Computed values

* RbK2H2F (110) surface (I4/mmm, No. 139), 8.4 Å thick film: HSE06 calculated VBM–CBM gap 3.67 eV
* Mg3MnSn2Br18 (P-1, No. 2): LAK calculated VBM–CBM gap 0.59 eV